Simulation summary

With r²SCAN, we obtain for tetragonal Sc2TaNbO8 (I-4) (remark: doubtful: the cell and its end members may not have kept one structure) an energy of mixing from ScTaO4 and ScNbO4 in the I41/a structure of 0.190 meV/atom.